- NaLiNb2O6 [R3], -1.2% biaxial strain in the (0001) plane: PET-OMat-S (machine-learned potential) ΔE vs. the undeformed cell 1.933 meV per atom, mean in-plane stress σ∥ (positive = tensile) -2.228 GPa
- SnSi6Ge7 [R3], -1.6% biaxial strain in the (0001) plane: GFN1-xTB (tight binding) ΔE vs. the undeformed cell 5.988 meV per atom, mean in-plane stress σ∥ (positive = tensile) -2.579 GPa
- Mn3CuAu2Sn2 [Amm2], +2% uniaxial strain along [100], other dimensions held: PET-OMat-S (machine-learned potential) ΔE vs. the undeformed cell 2.543 meV per atom, axial stress under uniaxial loading (tensile positive) 2.333 GPa
- ordered Mg0.5Zn0.5O [R3m], +1.2% biaxial strain in the (0001) plane: rigid-ion Morse (force field) ΔE vs. the undeformed cell 2.457 meV per atom, mean in-plane stress σ∥ (positive = tensile) 2.731 GPa
- InGaAlP3 [Imm2], +3% biaxial strain in the (001) plane: GFN1-xTB (tight binding) ΔE vs. the undeformed cell 11.36 meV per atom, mean in-plane stress σ∥ (positive = tensile) 2.545 GPa
- ordered Ga0.75Al0.25N [P3m1], +0.5% biaxial strain in the (10-10) plane: GFN1-xTB (tight binding) ΔE vs. the undeformed cell 0.399 meV per atom, mean in-plane stress σ∥ (positive = tensile) 0.974 GPa
- ScCu4In3O8 [C2/m], -0.8% biaxial strain in the (001) plane: DFT-PBE ΔE vs. the undeformed cell 1.429 meV per atom, mean in-plane stress σ∥ (positive = tensile) -1.766 GPa
- Tl4Ga4S3Se5 [P3m1], -1% biaxial strain in the (0001) plane: PBE+D3(BJ) ΔE vs. the undeformed cell 1.533 meV per atom, mean in-plane stress σ∥ (positive = tensile) -0.884 GPa
- zinc-blende InP [F-43m], +2% uniaxial strain along [111], other dimensions held: PET-MAD-S 1.6+D3(BJ) (machine-learned potential) ΔE vs. the undeformed cell 3.823 meV per atom, axial stress under uniaxial loading (tensile positive) 2.368 GPa
- Si2GeSn [P-6m2], +2.4% biaxial strain in the (0001) plane, other dimensions held: PET-MAD-S 1.6 (machine-learned potential) ΔE vs. the undeformed cell 13.28 meV per atom, mean in-plane stress σ∥ (positive = tensile) 3.474 GPa
- orthorhombic tridymite (SiO2) [C2221], +2.4% biaxial strain in the (001) plane: PET-MAD-S 1.6 (machine-learned potential) ΔE vs. the undeformed cell 3.337 meV per atom, mean in-plane stress σ∥ (positive = tensile) 1.612 GPa
- In2GaAlO6 [P-6m2], +3.6% biaxial strain in the (0001) plane, other dimensions held: DFT-PBEsol ΔE vs. the undeformed cell 35.41 meV per atom, mean in-plane stress σ∥ (positive = tensile) 13.14 GPa
- MnPS3, atomically thin sheet, -1.5% biaxial strain in its plane: PET-OMat-S (machine-learned potential) ΔE vs. the undeformed cell 3.418 meV per atom, mean in-plane stress (σxx + σyy)/2 (negative in compression) -1.168 N/m
- MnP-type NiSi, +1% uniaxial strain along [001]: PET-OMat-S (machine-learned potential) (remark: doubtful: it relaxed to a cell whose proportions differ from the given one's by over 8%) ΔE vs. the undeformed cell 0.432 meV per atom, axial stress under uniaxial loading (tensile positive) 1.119 GPa
- GeSc2TeS3 [Imm2], +2.4% biaxial strain in the (001) plane: DFT (LDA) ΔE vs. the undeformed cell 11.32 meV per atom, mean in-plane stress σ∥ (positive = tensile) 3.638 GPa
- Ti2Pt2GeSi [R3m], +2% biaxial strain in the (11-20) plane, other dimensions held: PET-MAD-S 1.6+D3(BJ) (machine-learned potential) ΔE vs. the undeformed cell 15.64 meV per atom, mean in-plane stress σ∥ (positive = tensile) 7.118 GPa
- ordered Hg0.25Zn0.75S [Pm], +3% biaxial strain in the (010) plane: DFT-r2SCAN ΔE vs. the undeformed cell 14.82 meV per atom, mean in-plane stress σ∥ (positive = tensile) 3.725 GPa
- Ga3AlP2As2 [Pm], +0.8% biaxial strain in the (001) plane: DFT (LDA) ΔE vs. the undeformed cell 1.444 meV per atom, mean in-plane stress σ∥ (positive = tensile) 1.376 GPa
- Al4P2AsSb [Pmm2], +2% uniaxial strain along [010], other dimensions held: PBE+D3 ΔE vs. the undeformed cell 3.797 meV per atom, axial stress under uniaxial loading (tensile positive) 2.574 GPa
- Fe2Se3O9 [P63/m], +3% uniaxial strain along [0001]: CHGNet 0.3.0 (machine-learned potential) (remark: not the ground state) ΔE vs. the undeformed cell 2.963 meV per atom, axial stress under uniaxial loading (tensile positive) 1.944 GPa
- Ba2LaSbO6 [R-3], +1.5% shear strain between [1-100] and [11-20]: DFT-PBEsol ΔE vs. the undeformed cell 0.360 meV per atom, shear stress τ 0.555 GPa
- YSc2In2N5 [R-3m], +0.5% biaxial strain in the (11-20) plane: MACE-MPA-0 (machine-learned potential) ΔE vs. the undeformed cell 0.621 meV per atom, mean in-plane stress σ∥ (positive = tensile) 1.547 GPa
- BaSrTiZrO6 [F-43m], -0.8% biaxial strain in the (001) plane: CHGNet 0.3.0 (machine-learned potential) ΔE vs. the undeformed cell 1.585 meV per atom, mean in-plane stress σ∥ (positive = tensile) -2.319 GPa
- In2Ga2SbP3 [Cmm2], +1.8% shear strain between [100] and [010]: DFT-PBE ΔE vs. the undeformed cell 0.570 meV per atom, shear stress τ 0.400 GPa